First-principles data

monoclinic ZrO2 in P21/c, N on O's site next to interstitial H, charge +2, at a 3-fold site of O, C1 symmetry, local vibrational mode: the 3rd highest of 3, mainly a stretch of O-N by PBEsol at r2SCAN's lattice (remark: its lab check passed, but had no case like this) -> ν_harm 894 cm⁻¹
hexagonal C1 W1 in P-6m2, hexagonal, random distribution of Cl on the C sublattice, 6% of C sites, equivalent to 2.9 per 100 total lattice sites, no thermal vibrations, isotropic average by LDA + Kubo-Greenwood on PBEsol geometries (remark: not checked against measurements; over 15% unsure, as the sampled cells differ; the extrapolation to zero broadening is over 20% unsure; the cells have too few levels near the Fermi level for a sure extrapolation) -> ρ_res 59.6 μΩ-cm, concentration-normalised residual resistivity of the defects 20 μΩ cm per % of sites
SiMe2Cl2 adsorbed on Si(100)-(2×1), with one Cl on each dimer atom, adsorbed as the whole molecule, 0.85 per square nanometre by ωB97M-V//r2SCAN+rVV10 (remark: not checked against measurements) -> adsorption energy (negative if bound) -0.34 eV
formation of GeH2F(OH) and SnH4 from HF and GeH2(OH)(SnH3) in aqueous solution, 1 M undissociated species in pure water, implicit solvent only by PBE0-D3(BJ)/SMD//B3LYP-D4 (remark: checked against only a few measurements; the continuum hydrates HF too weakly) -> Gibbs free energy of reaction at 25 °C -25.4 kJ/mol
a-In–Ga–Zn–O with cation ratio In:Ga:Zn = 2:1:2, Zn atom (with a share of the trapped electrons; neighbours O at 1.94, 1.98 and 2.21 Å; nearest metal In at 2.71 Å; 4.77 Å from the defect) at interstitial H (charge -1; as a hydroxyl; nearest metals In at 2.6 Å, Zn at 2.7 Å, In at 2.7 Å, In at 2.7 Å and In at 2.8 Å) by LAK ΔSCF on r2SCAN geometries (remark: not checked against measurements; a learned potential made the glass; it may ionize in a larger cell; metals trap two of the electrons, and in HSE06 such forms are almost never as stable as charge +1; includes a lasting rearrangement of the glass; without the cell's charged background, about 0.2 eV higher per unit of positive charge) -> Zn 2p core-level shift (CLS) from the mean Zn binding energy in the pristine film -0.43 eV
monoclinic Ga1 In1 O4 Zn1 in P2/m, monoclinic, substitutional Li on the Zn site (Li_Zn), Ga and Zn ordered in rows, charge 0, spin 1/2, about C1 symmetry, nucleus: Ga with 5 O at 1.87 to 2.12 Å, 1.91 Å from the atom with the most spin by HSE06 -> atomic spin population (Voronoi partitioning) -0.011 electrons, spin-up minus spin-down s occupation in the atom's PAW sphere -0.005 electrons, integrated p spin density inside the atomic PAW sphere -0.010 electrons
perovskite-type BaTiO3, (001) epitaxial film at a biaxial misfit strain of -2%, P4mm phase, pseudocubic axes chosen so that a ≤ b by GGA-PBEsol (remark: not checked against measurements) -> mean Ti polar displacement along the a axis 0.000 Å, average Ti polar off-centering along b 0.000 Å, average polar displacement of Ti along c 0.192 Å
inward oxygen diffusion at Al3Ti(110) (Al-terminated), weakest-bound of 7 O adatoms per supercell (10.0 atoms/nm²), from its preferred subsurface site in the top 2.15 Å to its preferred site 2.15 to 5 Å below the surface, others still adsorbed by rev-vdW-DF2 + harmonic transition-state theory (remark: not checked against measurements; the layer reconstructs the surface, and other reconstructions may be lower; metastable, as a structure with another adatom moved lies lower; rough, as the saddle is mainly a motion of other atoms) -> decimal logarithm of the rate constant k in reciprocal seconds at 200 °C -2.0, decimal logarithm of the rate constant k in reciprocal seconds at 300 °C 0.6, decimal logarithm of the rate constant k in reciprocal seconds at 400 °C 2.4
methylated amorphous SiO2 (a model of SiOCH), with 2.8 Si-CH3 and 1.4 OH per nm², hexamethyldisilazane adsorbed, 1.45 nm² cell by rev-vdW-DF2//r2SCAN+rVV10 (remark: not checked against measurements; one patch of a glass that a learned potential made; the slab may have a lower form) -> energy change on adsorption of the intact molecule (negative if bound) -0.95 eV
gas-phase dissociative electron attachment e⁻ + GeHMe3 → GeHMe2 + CH3⁻ by PBE0-D3(BJ)//ωB97X-D3(BJ) (remark: not checked against measurements) -> thermochemical threshold at 0 K 3.38 eV
the gas-phase dissociation CH3CF3⁺ → CH3CF2 + F⁺, parent molecule: 1,1,1-trifluoroethane by ωB97M-V//ωB97X-D3(BJ) (remark: not checked against measurements) -> 0 K dissociation energy 10.65 eV
a-Ga2O3, O atom (of a hydroxyl; neighbours Ga at 1.92 Å (which has 4 O), Ga at 1.93 Å (5 O); H at 0.968 Å; 0.97 Å from the defect) at interstitial H (charge +1; as a hydroxyl; nearest metals Ga at 2.5 Å, Ga at 2.6 Å, Ga at 2.9 Å, Ga at 3.0 Å and Ga at 3.3 Å), spectral broadening 1 eV, measured ZnO peak used as the energy calibration standard by LAK with a full core hole on r2SCAN geometries (remark: such values missed their lab check; a learned potential made the glass) -> O K-edge onset energy (σ = 0.25 Mb) 534.34 eV, absorption-weighted mean photon energy ⟨E⟩ at the O K edge from 528 to 548 eV 539.46 eV, location of the 1st of 2 maxima in the O K-edge absorption cross-section 536.3 eV, position of the 2nd of 2 oxygen K-edge absorption peaks 543.0 eV
the gas-phase dissociative electron attachment e⁻ + Se(NEtMe)(OH) → Se(OH) + NEtMe⁻ by r2SCAN-D4//ωB97X-D3(BJ) (remark: not checked against measurements) -> thermochemical threshold at 0 K 1.55 eV
cubic Cu in Fm-3m, cubic, ledge along [001] on the (110)-oriented surface, vicinal (430), 8.8 Å terraces, step height 1 ML, no reconstruction, avg. over Cu sites with CN = 11 for r_cut = 3.03 Å by GGA-PBEsol -> atomic shift from the bulk-truncated position perpendicular to the vicinal plane (positive toward the vacuum) 0.04 Å, mean bond-length relaxation (d − d_bulk)/d_bulk -0.3 %, centre of gravity of the occupied d states referenced to the Fermi energy -2.82 eV
polar orthorhombic (Pca21) ZrO2 with Sr on 6.25% of the cation sites and compensating vacancies on 3.12% of the O sites, with the dopants filling adjacent cation planes in turn, normal to the polar phase's b axis, stress-free, Zr30Sr2O62 cell by LDA (remark: not checked against measurements) -> a 5.230 Å, b 5.022 Å, c-axis length 5.078 Å
a-In2O3 with interstitial O, mean over sites, EF = Ec, versus ½O2 by HSE06 (relaxed in HSE06) (remark: a learned potential made the glass; not checked against measurements, and a related check on crystals missed) -> formation energy in charge state 0 0.85 eV, formation energy in charge state -1 0.73 eV, formation energy in charge state -2 -0.10 eV
beta-Si3N4 in P63/m, C on Si's site, in its lowest form at each charge by HSE06 (remark: the supercell may bias an open shell's anisotropy; a charge isn't stable at this strain; not checked against measurements) -> ε(+1/0) − E_VBM at -2% biaxial (001) strain -0.254 eV
P42/nmc HfO2 with 6.25 cation% Ce layered plane by plane into adjacent cation planes normal to the polar phase's b-axis, Hf30Ce2O64 supercell, zero stress by LDA (remark: not checked against measurements) -> average high-frequency dielectric constant ε∞ 5.40
monoclinic (P21/c) Hf0.5Zr0.5O2 with Sm on 18.8% of the cation sites and compensating vacancies on 4.69% of the O sites, stress-free, one quasi-random Hf13Zr13Sm6O61 cell by r2SCAN+rVV10 (remark: not checked against measurements) -> shortest axis of the pseudocubic unit cell 5.212 Å, second-longest pseudocubic lattice parameter 5.233 Å, longest edge of the pseudocubic cell 5.348 Å
decomposition of surface-bound SiH2CH3 to surface-bound CH3 and SiH2 on silicon-terminated tetragonal WSi2(112) by r2SCAN+rVV10//rev-vdW-DF2 (remark: the same calculation in rev-vdW-DF2 missed its lab check) -> forward activation barrier from the adsorbed reactant 0.89 eV
Ru(dmbd)(CO)3 adsorbed on Ru(0001) precovered with 0.6 dmbd per nm², 1.59 nm² cell, dmbd: 2,3-dimethylbutadiene by optB88-vdW//rev-vdW-DF2 (remark: the same calculation in rev-vdW-DF2 missed its lab check on clean surfaces; a ligand is bound by another atom than usual) -> adsorption energy E_ads (negative = bound) -3.70 eV
single gas-phase pair of neutral K and Rh atoms, lowest-energy electronic solution found, classical scattering integral over the repulsive part of the pair potential, energy as ECM by scalar-relativistic MP2 (remark: not checked against measurements; far from CCSD(T), as second order isn't enough) -> transport cross section at 100 eV 3.79 Å², transport cross section at 300 eV 2.39 Å², transport cross section at 1000 eV 1.32 Å², transport cross section at 3000 eV 0.648 Å²
a-Al2O3 (7.2 OH/nm²), C atom (in C6H19AlN3; bonded to 3 H and N; C-N 1.48 Å; one of 2 alike) of reacted Al(NMe2)3 (turned into C6H19AlN3 (with H from the slab, on Al and O)), 0.90 nm⁻² coverage by r2SCAN+rVV10 (remark: one small patch, and a learned potential made the glass; the surface is metastable, as it has a lower form; other products may be lower) -> carbon–hydrogen bond length 1.09 Å, height relative to the topmost heavy atom of the surface before adsorption 1.7 Å
organosilicate glass (SiCOH) with two methyl groups to three Si (modelled as Si27C18O45H54), reaction Si-O + HCl → Si-Cl + H-O of one molecule with one Si-O bond, lowest found in a search over such bonds by r2SCAN+rVV10 (remark: barely checked against measurements; the glass is a bond-switching model; probably about 0.2 eV too low, to judge by coupled cluster on molecules) -> reaction barrier measured from the free molecule and the empty glass 0.74 eV
OH⁻-mediated In–N bond scission in the InN model cluster In(OH)2(H2O)-NH2 in water, hydrolytic pathway, 1 M etchant, 3 added explicit waters by PBE0-D3(BJ)/SMD//B3LYP-D4 (remark: this method missed its lab check; the change with temperature is unreliable; the metal has fewer neighbors than in many solids, so may react far more easily than its film; the metal may hold too few waters; ωB97M-V's barriers on metals are below measured ones) -> lg(k/s⁻¹) per bond from Eyring theory at 80 °C and c(etchant) = 1 mol/L 9.3
cubic Al1 Ir1 in Pm-3m, cubic, niobium on an iridium site at an antiphase domain boundary lying on (110), 1/2[1-11] shift, after a sideways translation away from the ideal geometry by RPBE on r2SCAN geometries (remark: not checked against measurements; the guest's magnetic state differs between sites) -> E_seg at the site nearest the fault plane, negative for binding -0.698 eV
a-In–Ga–Zn–O with cation ratio In:Ga:Zn = 3:2:1, Ga atom (bonded to 5 O; 3.46 Å from the defect) at an O vacancy holding one H (charge -1; as H on metal; the missing O was bonded to 2 In and 2 Ga; nearest metals In at 2.0 Å, In at 2.3 Å, Ga at 2.3 Å, Ga at 2.3 Å and In at 2.9 Å) by r²SCAN (remark: such values missed their lab check; a learned potential made the glass; it may ionize in a larger cell; metals trap two of the electrons, and in HSE06 such forms are almost never as stable as charge +1; the sign means little, as η is near 1) -> NQCC C_Q for Ga-71 16.4 MHz, electric field gradient asymmetry parameter 0.91
Ti in P63/mmc, randomly placed Al atoms on Ti sites, 6.2 per 100 lattice sites by LDA on PBEsol geometries -> N(EF) 0.97 states/(eV atom)
amorphous Ta2O5 with 4.7 OH per nm², reaction O-H* + HfCp(OMe)3 → O-Hf(C5H5)(OMe)2* + MeOH (HfCp(OMe)3 = (cyclopentadienyl)trimethoxohafnium), 1.27 nm² cell, gas at 10 Pa by transition-state theory on rev-vdW-DF2//r2SCAN+rVV10 (remark: not checked against measurements; one patch of a glass that a learned potential made; the slab has a lower form; with estimated vibrations) -> Arrhenius activation energy of the gaseous product's desorption step, 250 °C 0.83 eV, log10(k_des/s⁻¹) of the gaseous product at 250 °C 11.7
gas-phase dissociative electron attachment e⁻ + MoO2Cl(OiPr) → MoO2(OiPr) + Cl⁻ by PBE0-D3(BJ)//ωB97X-D3(BJ) (remark: not checked against measurements) -> thermochemical threshold at 0 K 0.78 eV
amorphous In-Ga-Zn oxide (In:Ga:Zn = 2:1:3), Zn atom (neighbours O at 1.95, 1.98, 2.01 and 2.06 Å; H at 1.88 Å; nearest metal Zn at 2.87 Å; 1.88 Å from the defect) at interstitial H (charge 0; as H on metal; nearest metals Zn at 1.8 Å, Zn at 1.9 Å, Zn at 2.6 Å, Ga at 2.6 Å and Zn at 3.0 Å) by r²SCAN (remark: a learned potential made the glass; the structure isn't a minimum in HSE06; this form is never the stable one in HSE06) -> s-like net spin within the atom's PAW radius -0.008 electrons, p component of the local spin magnetization in the PAW sphere 0.003 electrons, net spin of d character in the atom's projector augmented-wave sphere 0.042 electrons
reaction Rh(C2H4)2Cp(g) + 25/2 N2O(g) → Rh(s) + 2 C2H4(g) + 5 CO2(g) + 25/2 N2(g) + 5/2 H2O(g) by rev-vdW-DF2 (remark: this method missed its lab check, putting depositions too far uphill) -> electronic reaction energy ΔEr -29.55 eV, Gibbs reaction energy at 200 °C, all gases at 1 bar each -36.27 eV, Gibbs reaction energy at 300 °C, all gases at 1 bar each -37.54 eV, Gibbs reaction energy at 400 °C, all gases at 1 bar each -38.84 eV